Calculated properties

formula  space group  system  theory  result
Co2IrNb  No. 40  -  r2SCAN  calculated VBM–CBM gap 0.00 eV
Mg2SiGeO6  Amm2  2 + 2 superlattice  MACE-MPA-0 (machine-learned potential)  incompressibility 184 GPa
PtCo3Fe3Mn  No. 25  (1,1) superlattice  PBEsol  formation energy from the elements 0.04 eV atom⁻¹
InTi2Hf2  No. 59  (2,2) superlattice  PET-OMat-S (machine-learned potential)  volume per atom 20.2 Å³/atom